At the rev-vdW-DF2 level, Hf1 Nb1 S6 Sn1 in P-31m shows a formation energy of -1.1 eV per atom.

According to DFT-r2SCAN, As1 Sc4 Te4 in I4/m has a formation energy of -1.4 eV per atom.

According to r2SCAN+rVV10, Pt2 Sn2 Te10 Ti1 in P3m1 has a formation energy of -0.4 eV per atom.

At the DFT-PBEsol level, Al1 Cu1 Mg2 in P63/mmc shows a formation energy of -0.1 eV per atom.

At the rev-vdW-DF2 level, Mo1 Re1 Te6 Ti1 in Cm shows a formation energy of -0.2 eV per atom.

According to PET-OMat-S (machine-learned potential), Al1 Pd5 in Cmmm has a formation energy of -0.4 eV per atom.

According to SCAN, N4 Ta1 Zr4 in I4/m has a formation energy of -1.7 eV per atom.

According to r2SCAN+SOC, Al2 N3 Ti1 in Cmmm has a formation energy of -1.5 eV per atom.

According to MACE-MPA-0 (machine-learned potential), Al1 As4 Ga3 in P3m1 has a formation energy of -0.4 eV per atom.

According to rVV10, Cl6 Mg1 Mn2 in C2/m (remark: not the ground state) has a formation energy of -1.5 eV per atom.

At the SevenNet-0 (machine-learned potential) level, Cu3TeO3F3 in R3 shows a formation energy of -1.1 eV per atom.

According to DFT-PBEsol, Al4 Co3 Ni1 in P4/mmm has a formation energy of -0.6 eV per atom.

According to BLYP, In4AlN4As in R3m (remark: doubtful: it includes the strain energy of another functional's geometry) has a formation energy of -0.1 eV per atom.

According to DFT-HSE06, Al4 Ga1 P4 Sb1 in R3m (remark: doubtful: it includes the strain energy of another functional's geometry) has a formation energy of -0.5 eV per atom.

According to r2SCAN+D4, C14H14Cl2N2OHg in P-1 (remark: doubtful: it includes the strain energy of another functional's geometry) has a formation energy of -0.2 eV per atom.

According to DFT (LDA), Cr1 Hf4 N6 Nb1 in Amm2 (remark: doubtful: it includes the strain energy of another functional's geometry) has a formation energy of -1.7 eV per atom.